Simulation summary

ZnTiSb2O6 (R3), (0001) surface | band alignment in G0W0 (on r2SCAN's bands) | ionisation energy of the most stable surface (G₀W₀) 6.26 eV | E_vac − E_CBM (G_0W_0) 2.19 eV
SrOsO₅ (P2₁2₁2₁, #19), (100)-oriented surface | band alignment in G0W0 (on r2SCAN's bands) | ionisation energy of the most stable surface (G₀W₀) 7.10 eV | E_vac − E_CBM (G_0W_0) 3.93 eV
Bi₂ZnTiO₆ (I4mm, #107), (110)-oriented surface | band alignment in G0W0 (on r2SCAN's bands) | ionisation energy of the most stable surface (G₀W₀) 6.23 eV | E_vac − E_CBM (G_0W_0) 3.48 eV
LiZnSbS4 (I-4), (100) surface | band alignment in G0W0 (on r2SCAN's bands) | ionisation energy of the most stable surface (G₀W₀) 7.95 eV | E_vac − E_CBM (G_0W_0) 4.51 eV
BiScO₄ (P2/c, #13), (101)-oriented surface | band alignment in G0W0 (on r2SCAN's bands) | ionisation energy of the most stable surface (G₀W₀) 7.89 eV | E_vac − E_CBM (G_0W_0) 5.15 eV
ZrNCl (P3̄m1, #164), (0001)-oriented surface | band alignment in G0W0 (on r2SCAN's bands) | ionisation energy of the most stable surface (G₀W₀) 9.34 eV | E_vac − E_CBM (G_0W_0) 6.67 eV
ZnW₂O₂S₅ (C2, #5), (100)-oriented surface | band alignment in G0W0 (on r2SCAN's bands) | ionisation energy of the most stable surface (G₀W₀) 7.97 eV | E_vac − E_CBM (G_0W_0) 5.23 eV
HgAs₂O₆ (P3̄1m, #162), (101̄2)-oriented surface | band alignment in G0W0 (on r2SCAN's bands) | ionisation energy of the most stable surface (G₀W₀) 8.94 eV | E_vac − E_CBM (G_0W_0) 5.83 eV